| formula | space group | system | method | remark | result |
|---|---|---|---|---|---|
| theta-Al2O3 | C2/m | F on O's site next to interstitial H, charge +1, spin 1/2, on the O site with 3 Al at a mean 1.83 Å, about C1 symmetry, nucleus: F with 3 Al at 1.86 to 2.13 Å, part of the defect, 2.19 Å from the atom with the most spin | DD-PBE0 on HSE06 geometries | this charge is never the stable one | Fermi contact hyperfine constant for ¹⁹F 354 MHz; axial component b of the fluorine-19 hyperfine interaction (A∥ = a_iso + 2b) 47.1 MHz; N↑ − N↓ in the atom's Voronoi cell 0.029 electrons |
| zircon-type ZrSiO₄ | - | Va_O–F_O, charge -2, spin 1/2, about Cs symmetry, nucleus: F with 2 Zr at 2.08 to 2.26 Å, part of the defect, 4.32 Å from the atom with the most spin | r2SCAN on HSE06 geometries | in a test radical the isotropic part was over 25% off the all-electron value | Fermi contact hyperfine constant for ¹⁹F -43.0 MHz; axial component b of the fluorine-19 hyperfine interaction (A∥ = a_iso + 2b) -3.82 MHz |